* Au8Zn2Al [C2/m]: r²SCAN plasma energy ħω_p 6.59 eV, rms electron group velocity at E_F 10.1 ×10⁵ m/s, figure of merit ρ_0λ 12.2 ×10⁻¹⁶ Ω m², lowest Drude plasma frequency 5.97 eV, largest principal value of ω_p 7.16 eV, ρ × λ (best axis) 10.7 ×10⁻¹⁶ Ω m²
* KLiPuCl5 [C2/c]: r2SCAN+U spin splitting between the valence band edges 1.76 eV, spin splitting between the conduction band edges 1.67 eV
* Sc2RuGa [P4/mmm], 99Ru Mössbauer spectrum: r²SCAN Ru isomer shift relative to Ru metal -0.06 mm/s, nuclear quadrupole coupling constant of ruthenium 0.48 mm/s, V_zz(Ru) 6.19 ×10²¹ V/m², ruthenium electric field gradient (EFG) asymmetry parameter 0.00
* monoclinic Ba2VB2O6 [C2/m]: r2SCAN+U d ln μ/d ln V of the magnetic moment μ 0.05, bulk modulus under hydrostatic loading 82.9 GPa